bare tetragonal SrTiO3(001), TiO2-ended, recoil ejection of O from the surface, kick along the outward normal to the O atom, which has 2 O-Sr and 2 O-Ti bonds to the surface and is outermost, 1.21 nm² cell at 0 K, one trajectory after a recoil of 10.23 eV / r2SCAN molecular dynamics / O height change z(54.08 fs) − z(0) 3.57 Å / O height change z(69.53 fs) − z(0) 4.04 Å